First-principles data

FeTaSe4 (Cm), 2D form, 4 layers
functional: PBE+D3(BJ)
remark: doubtful
mean nearest-neighbour distance: 2.442 angstrom
vertical distance between the top and bottom atoms: 22.13 angstrom
avg. interlayer spacing: 6.251 angstrom

SnSb, (100) film, about 15 Å thick, with Pb for the outermost Sn
functional: DFT-PBEsol
workfunction: 4.1 eV

VNi3Te8 (C2/m), 2D form, 1 layer
functional: DFT-HSE06
largest local magnetic moment (spin contribution): 1.935 μ_B

ordered W0.25Mo0.75N (P-3m1), neutral antisite molybdenum on the tungsten sublattice, 32-atom cell
functional: DFT-PBE
N(E) within ~0.4 eV of E_F: 0.418 states/eV per atom

In3GaAl4O12 (R3)
functional: MACE-MPA-0 (machine-learned potential)
G_VRH: 93.05 GPa
Young's modulus (Voigt–Reuss–Hill average): 237.9 GPa
highest Γ-point phonon frequency of the simulation cell: 673.4 cm^-1

Cd2Zn2SSe3 (Pm), neutral antisite sulfur on the selenium sublattice (site 3 of 3), 32-atom cell, from the pure elements
functional: PET-OMat-S (machine-learned potential)
energy of formation: 0.0 eV

AuSn2Sb2 (P-1)
functional: r2SCAN+D3(BJ)
N(E) within ~0.4 eV of E_F: 0.395 states/eV per atom

InGaS2Te (Imm2), (010) facet, 7.5 Å film
functional: DFT-r2SCAN
computed direct gap E_g,dir: 2.292 eV

In2Ga2Te3Se, 2D form
functional: DFT-PBE
remark: doubtful: it includes the strain energy of another functional's geometry
formation energy: -0.4 eV per atom

HfZrS2Se2 (Cm)
functional: LAK
remark: doubtful: it includes the strain energy of another functional's geometry
formation energy: -1.6 eV per atom

FeGaCl6 (R3), 2D form, 1 layer
functional: rev-vdW-DF2
remark: doubtful: the cells may be in different spin or electronic states, so their differences needn't come from the stated change
magnetic moment: 0.6 μB per atom

LaTaO4 (P2/c), (010) surface, 17.0 Å film
functional: HSE06@PBE
ionization potential: 7.9 eV

ordered Si0.5Sn0.5 (Imm2), (100) facet, 6.3 Å film, hydrogen-capped
functional: DFT-PBEsol
film thickness t between the outermost non-hydrogen atom centers: 4.434 angstrom
minimum pair distance r_min (H atoms omitted): 2.339 angstrom

corundum-type Ti2O3 (R-3c), (0001) facet, 7.0 Å film
functional: DFT (LDA)
workfunction: 2.8 eV
experiment: Ti2O3 (R-3c): work function 3.9 eV (single crystal, (10-12) face, UHV cleaved)

Ba3SrF4Cl4 (I4mm)
functional: DFT-PBE
density: 4.298 g/cm3
mean nearest-neighbour distance: 2.790 angstrom
unit-cell edge length a: 6.182 angstrom
c: 14.51 angstrom
mean Sr–neighbor distance (4 nearest neighbors): 2.522 angstrom
mean Ba–neighbor distance (4 nearest neighbors): 2.673 angstrom

GaAl2BN4 (Aem2), neutral missing gallium atom, 32-atom cell, from the pure elements
functional: PBEsol+D3
remark: doubtful: it includes the strain energy of another functional's geometry
energy of formation: 6.7 eV

rock-salt NbC, (001) facet, 11.2 Å film
functional: PW91
remark: doubtful: it includes the strain energy of another functional's geometry
surface energy γ: 1.4 J m-2
experiment: NbC (Fm-3m): mean surface energy 2.35 J/m²

rutile RuO2, (001) facet, 9.3 Å film
functional: DFT-PBE
workfunction: 4.4 eV
experiment: RuO2 (P42/mnm): work function 5.1 eV

Pb3SSe2 (Immm), (001) facet, 6.4 Å film
functional: DFT (LDA)
remark: doubtful: it includes the strain energy of another functional's geometry
surface energy γ: 0.7 J m-2

CoNi3Si8 (C2/m), neutral Ni vacancy (site 1 of 2), 36-atom cell
functional: DFT-PBE
N(E) within ~0.4 eV of E_F: 0.265 states/eV per atom

Sc3In2N5 (C2/m), Co substituting for In, 1 in 6
functional: MACE-MPA-0 (machine-learned potential)
substitution energy: 0.8 eV

In2Ga2SSe3 (Cm), sheet, 2 layers
functional: DFT-r2SCAN
m_e*: 0.17 m_0

AlBN2 (Pm), neutral missing aluminum atom, 32-atom cell
functional: DFT-PBEsol
mean outward displacement of first-shell atoms from the defect site: -0.114 angstrom
displacement d_max of the most displaced host atom: 0.711 angstrom

Pt3Ag2 (C2/m)
functional: PET-MAD-S 1.6 (machine-learned potential)
lowest zone-centre optic mode frequency (negative when imaginary): 79.31 cm^-1

YScInN3 (I4mm), (110) facet, 9.5 Å film
functional: DFT-PBE
surface energy γ: 0.8 J m-2

SiP (C2/m), sheet, 2 layers
functional: rev-vdW-DF2
CBM depth below vacuum: 4.3 eV

Ga4SeS2Te3 (Cm)
functional: DFT (LDA)
remark: doubtful: it includes the strain energy of another functional's geometry
E_mix (ref. Ga4Se3Te3 and Ga4S3Te3, both Cm): 20.41 meV atom⁻¹

FeB-type TiSi, (001) facet, 10.0 Å film
functional: DFT-PBE
workfunction: 4.1 eV

BiSbI6 (R3)
functional: PBE+D3(BJ)
computed direct gap E_g,dir: 2.155 eV

ZrSSe (P3m1), 2D form, 3 layers
functional: DFT-r2SCAN
remark: doubtful
CBM depth below vacuum: 5.1 eV

LaScBi2Al4O12 (P-42m)
functional: DFT-HSE06
remark: doubtful: it includes the strain energy of another functional's geometry
E_mix (ref. LaBiAl2O6 and ScBiAl2O6, both P42/mcm): -2.404 meV atom⁻¹

Rh3Te2 (Cmcm), (100) facet, 5.5 Å film
functional: DFT-PBE
workfunction: 4.8 eV